Simulation summary

ordered Mg₀.₄Cd₀.₆S₀.₆Se₀.₄ (space group R3m) was studied in PBEsol+D3 (remark: doubtful: it includes the strain energy of another functional's geometry), where its energy of formation equals -0.93 eV per atom.